Simulation summary

Crystal & Symmetry & System & Method & Remark & Result \\
\hline
ordered LiCl0.5Br0.5 & #156 & (11-20) surface, 16.0 Å film & PET-MAD-S 1.6 (machine-learned potential) & - & specific surface energy 0.2 J/m² \\
Hf2N3Ti & #12 & C-for-N substitution (C_N) (site 2 of 2), 1 in 15 & DFT (LDA) & doubtful: it includes the strain energy of another functional's geometry & ΔE_sub 2.5 eV \\
Ni3PdSi4 & #11 & (0 1 0) surface, 5.1 Å film & DFT-PBE & - & DOS near EF (about ±0.2 eV) 0.482 states/eV per atom \\
La8O4SSe7 & #1 & - & PBE+D3(BJ) & - & directional harmonic mean hole mass ⟨1/mh*⟩⁻¹ 0.777 mₑ \\
Lu2YN3 & Immm & neutral N vacancy (site 1 of 2), 30-atom cell, from the pure elements & DFT-PBE & doubtful & E_form 3.2 eV \\
Pd2Sb2Y & #129 & (1 0 0) surface, 8.9 Å film & DFT-PBE & - & specific surface energy 0.6 J/m² \\
Ti2TaNbO8 & C222 & - & DFT-PBE & - & mass density 5.457 g/cc; avg. NN distance rNN 2.003 Å; a-axis length 5.561 Å; cell parameter along the b axis 9.789 Å; cell parameter along the c axis 5.563 Å; mean interatomic distance between tantalum and its 6 nearest neighbouring atoms 2.002 Å \\
PtNiGe2 & Pmn21 & (100) surface, 7.3 Å film & DFT-PBE & - & DOS near EF (about ±0.2 eV) 0.516 states/eV per atom \\
Al2CS & R3m & - & PET-MAD-S 1.6+D3(BJ) (machine-learned potential) & - & B0 101 GPa \\
Ba2CaHf2ZrO9 & Amm2 & - & DFT-PBE & - & mass density 6.852 g/cc; avg. NN distance rNN 2.203 Å; a-axis length 4.174 Å; cell parameter along the b axis 5.911 Å; cell parameter along the c axis 17.82 Å; mean interatomic distance between hafnium and its 6 nearest neighbouring atoms 2.092 Å \\
CN3Ti4 & #12 & (0 1 0) surface, 7.5 Å film & DFT (LDA) & - & work function 3.6 eV \\
zinc-blende Si0.5Ge0.5 & #216 & neutral antisite Si on the Ge sublattice (Si_Ge), 54-atom cell, Ge-rich & DFT-PBE & - & E_form -0.1 eV \\
chalcopyrite magnesium silicon nitride & - & (1 1 0) surface, 4.9 Å film & PET-OMat-S+D3(BJ) (machine-learned potential) & - & specific surface energy 2.5 J/m² \\
MoNTi & #119 & - & optB88-vdW & doubtful: it includes the strain energy of another functional's geometry & enthalpy of formation -1.0 eV/atom \\
CsF6RbSn & #156 & - & DFT-PBE & - & conduction-band effective mass 0.66 mₑ \\
NbSeTe & #186 & ultrathin sheet, 2 layers & DFT (LDA) & doubtful & work function 5.3 eV \\